Simulation summary

Task: estimate the DFT (r2SCAN) result for Sn-doped Σ7 (321)[$\bar{1}$11] symmetric tilt grain boundary in fcc Au (X_Au substitutional at the GB, distance to GB plane 0.6 Å, one X atom per 0.95 nm²) (remark: this method missed its lab check).
Answer: solute binding energy relative to a substitutional site in bulk Au, negative if bound -0.46 eV